DFT (r2SCAN) predicts that the (100) surface plane of ordered Mg0.4Cd0.6S0.6Se0.4 (Imm2) (8.3 Å film) has a valence band maximum below the vacuum level of 6.16 eV.
hybrid DFT (HSE06) gives neutral zirconium on the germanium site in Zr5Ge3N (P63/mcm) (36-atom cell) a DOS within ~0.4 eV of EF of 0.384 states/eV per atom.
hybrid DFT (HSE06) predicts that MgZrPtAg (F-43m) has a DOS within ~0.4 eV of EF of 0.535 states/eV per atom.
vdW-DF-cx predicts that a neutral interstitial lithium atom in TaSi3C4 (Amm2) (32-atom cell, from the pure elements) (remark: doubtful: it includes the strain energy of another functional's geometry) has a formation enthalpy of 1.42 eV.
hybrid DFT (HSE06) gives CsRb2MgBr5 (Immm) a conduction-band effective mass of 0.36 m_0.
hybrid DFT (HSE06) gives Mn substituting for Nb in Zr2NbSi2 (P4/mbm) (1 in 6) a DOS within ~0.4 eV of EF of 0.365 states/eV per atom, a spin polarization ratio near the Fermi energy of -5.95 %, a total magnetization of the cell of 4.049 Bohr magnetons and a largest local magnetic moment (spin contribution) of 4.283 Bohr magnetons.
r²SCAN+D4+SOC gives Ba2Ga3Si (Fmmm) a DOS within ~0.4 eV of EF of 0.425 states/eV per atom.
PET-MAD-S 1.6 (machine-learned potential) gives a neutral vacancy on the strontium sublattice in SrPb2SnTe4 (P4/mmm) (32-atom cell, from the pure elements) a formation enthalpy of 4.53 eV.
hybrid DFT (HSE06) predicts that the (100) surface of InGa4P2As3 (I-4m2) (8.0 Å film) has a mean NN distance of 2.417 angstrom, a height difference between the highest and lowest nuclei in the film of 6.546 angstrom and a min. internuclear distance of 2.333 angstrom.
hybrid DFT (HSE06) predicts that a 2D sheet of PbClI (P3m1) (3 layers) (remark: doubtful) has a valence band maximum below the vacuum level of 7.00 eV.
DFT (r2SCAN) predicts that the (001) surface plane of InSn2 (I4/mmm) (22.1 Å film) has a mean NN distance of 3.294 angstrom, a height difference between the highest and lowest nuclei in the film of 19.73 angstrom and a min. internuclear distance of 3.294 angstrom.
PBEsol+DMFT predicts that La2Rh5B4 (Fmmm) has a highest long-lived on-site d-electron moment in the paramagnetic (PM) phase of 0.070 Bohr magnetons, a max. d-shell μ_inst of 1.257 Bohr magnetons and a ratio of the quasiparticle effective mass to the band mass of 1.050.
PET-OMat-S (machine-learned potential) gives CaMgAu4In2 (R-3m) a formation enthalpy of -0.51 eV/atom.
PET-MAD-S 1.6 (machine-learned potential) gives Y2Pd3Pt3Si (P1) a formation enthalpy of -1.06 eV/atom.
DFT (PBEsol) gives substitutional iron on the platinum site (site 1 of 2) in Co13Pt3 (P-6m2) (1 in 9) a unit-cell edge length a of 5.065 angstrom, a cell parameter along the c axis of 8.155 angstrom, an average nearest-neighbor distance at the 12-coordinate dopant site of 2.512 angstrom and a ΔV_atom/V_atom of -0.756 %.
DFT (PBEsol) gives the (10-10) surface plane of WCo4Al (P-3m1) (8.0 Å film) a specific surface energy of 2.67 J m⁻².